When Cd2Zn2Se3Te [C2] is calculated with DFT (PBEsol), the computed max. energy gap near EF is 0.713 eV and the computed HOMO-LUMO gap is 0.713 eV. We ran r2SCAN meta-GGA on Ag1 Au1 S6 Ta2 [C2/m] and found that its D_calc is 7.646 g cm⁻³, its average nearest-neighbor distance is 2.460 angstrom, its unit cell dimension a is 14.28 angstrom, its b is 3.390 angstrom, its cell length c is 7.714 angstrom and its β (conventional cell) is 92.05 °. We ran r2SCAN+D3(BJ) on SnPt3Se8 [P-3m1] and found that its near-Fermi-level density of states (DOS, window half-width ≈ 0.4 eV) is 0.137 states/eV per atom. We ran DFT (PBEsol) on InSbTe2 [R-3m] and found that its unit cell dimension a is 4.416 angstrom, its cell length c is 21.89 angstrom, its D_calc is 6.628 g cm⁻³, its average nearest-neighbor distance is 3.113 angstrom and its minimum distance between any two atoms is 3.091 angstrom. When Mo2 S1 Se2 Te1 [Cm] is calculated with HSE06+D3, the computed energy gap is 1.3 eV. We ran DFT (PBEsol) on In3Ga2P4Sb [Cm] and found that its E_form is -0.2 eV/atom. When a slab model of the (110) surface of Al1 Mn1 Pt2 (thickness: approx. 12 Å) is calculated with DFT-LDA (remark: not the ground state), the net magnetization is 1.0 μ_B/atom. When Ge1 Ir2 Si1 Ti2 [P-6m2] is calculated with PET-MAD-S 1.6 (machine-learned potential) (remark: doubtful: the cell and its end members may not have kept one structure), the enthalpy of mixing ΔH_mix from the P-6m2 end members TiIrGe and TiIrSi is 7.825 meV/atom. When the (0001) surface of Pd3In [P63/mmc] (6.8 Å film) is calculated with DFT (PBEsol), the surface energy γ is 1.4 J/m2. When neutral Ni_i in Au1 In1 Ni2 Sb1 [P3m1] (45-atom host supercell) is calculated with OFR2, the near-Fermi-level density of states (DOS, window half-width ≈ 0.4 eV) is 0.455 states/eV per atom. We ran HISS on the (110) surface of Ca5Ag [P4/mmm] (8.0 Å film) and found that its computed energy gap is 0.0 eV. When the (010) surface of MnCr2WO8 [Cmmm] (9.6 Å film) is calculated with DFT (PBEsol) (remark: not the ground state), the workfunction is 5.4 eV. When neutral V_Hf (8-fold site) in Hf2 Ni1 Si2 [C2/m] (30-atom host supercell) is calculated with DFT (PBEsol) (remark: doubtful: the average over energy may be far from the value at the Fermi level itself, and can even change the other way), the near-Fermi-level density of states (DOS, window half-width ≈ 0.4 eV) is 0.501 states/eV per atom. When Ge2 S1 Se2 Te1 [P21] is calculated with r2SCAN+D3(BJ), the average electron effective mass is 0.52 m0. We ran DFT (PBEsol) on Ga2 S2 Se2 Zn1 [P-42m] and found that its elastic modulus C44 is 39.08 GPa, its Poisson's ratio (Voigt–Reuss–Hill average) is 0.256, its polycrystalline longitudinal elastic wave velocity vl is 4.465 km s⁻¹, its transverse sound velocity vt of the polycrystalline aggregate is 2.556 km s⁻¹ and its Debye temperature derived from elastic moduli is 302.8 K. We ran DFT (PBEsol) on a (11-20) slab of Bi1 Fr1 Zn1 [P-6m2] (t_film = 9.4 Å) and found that its ionisation energy is 3.5 eV. When a neutral Se vacancy in Fe2Te3Se [Pm] (24-atom cell, from the pure elements) is calculated with HSE06 hybrid DFT, the ΔEf is 3.2 eV. We ran r2SCAN meta-GGA on Ag7 Au4 Mg1 Pt4 [R3m] and found that its enthalpy of mixing ΔH_mix from the R-3m end members PtAuAg2 and PtAuMg2 is -18.66 meV/atom. We ran r2SCAN meta-GGA on a (11-20) slab of Ge1 Pb4 Te5 [R-3m] (t_film = 6.7 Å) and found that its ionisation energy is 4.4 eV. We ran r2SCAN meta-GGA on Cs_K in Cd2 K1 Na1 Sb2 [P-3m1] (1 out of 4) and found that its energy of substitution is -0.1 eV. We ran DFT-LDA on neutral H_i in Ir1 Si1 Sr1 [P4/nmm] (24-atom host supercell) and found that its near-Fermi-level density of states (DOS, window half-width ≈ 0.4 eV) is 0.444 states/eV per atom. When a neutral Ag-on-Co antisite in CoAgCu3 [I4mm] (25-atom cell) is calculated with r2SCAN meta-GGA, the average outward displacement of the defect's nearest neighbors is 0.059 angstrom and the max. displacement of host atoms is 0.065 angstrom. We ran PET-OMat-S (machine-learned potential) on Co3 Fe2 Ge1 Mn6 [Amm2] and found that its E_form is 0.0 eV/atom. When Co4 Fe1 Ga3 [R-3m] is calculated with DFT (PBEsol) (remark: doubtful: the average over energy may be far from the value at the Fermi level itself, and can even change the other way), the spin polarization ratio near the Fermi energy is 3.55 %. We ran r2SCAN meta-GGA on neutral Ti_Zr (site 1 of 2) in ordered Zr1.5Ti1.5Au [Pmm2] (32-atom host supercell) and found that its average outward displacement of the defect's nearest neighbors is -0.036 angstrom and its max. displacement of host atoms is 0.076 angstrom. We ran r2SCAN meta-GGA on In substituting for Zn (site 1 of 3) in Hg2Zn3Se3Te2 [Cm] (1 in 9) and found that its energy of substitution is 1.0 eV. We ran DFT (PBEsol) on the (100) surface of CaNi2O5 [Pmmn] (3.6 Å film) and found that its ionisation energy is 5.1 eV. When Cd_Ga in Ag3 Al4 Ga1 La2 [P-4m2] (1 out of 4) is calculated with DFT (PBEsol), the energy of substitution is 0.5 eV. We ran DFT (PBEsol) on neutral Cs_i in Br6 Co1 Cs2 Sc1 [P-3m1] (30-atom host supercell) and found that its M_tot per cell is 4.999 μ_B and its maximum site-projected spin moment is 1.819 μ_B. When a neutral Y-on-Co antisite in Mg3Y2Co2 [Cmmm] (35-atom cell, from the pure elements) is calculated with r2SCAN meta-GGA (remark: doubtful: the cells may be in different spin or electronic states, so their differences needn't come from the stated change), the ΔEf is 0.5 eV. When a (110) slab of As1 Fr1 K2 [Fm-3m] (t_film = 8.8 Å) is calculated with DFT (PBEsol), the surface energy γ is 0.3 J/m2. We ran r2SCAN meta-GGA on Sr_Bi in Bi2 Ge3 O9 [P63/m] (1 out of 4) and found that its M_tot per cell is 0.999 μ_B and its maximum site-projected spin moment is 0.177 μ_B.